{"compound": "SSeTa", "space_group": "Cm, no. 8", "method": "PET-MAD-S 1.6 (machine-learned potential)", "remark": "doubtful: it includes the strain energy of another functional's geometry", "energy of mixing from TaS2 and TaSe2 in the R-3m structure [meV/atom]": 0.207}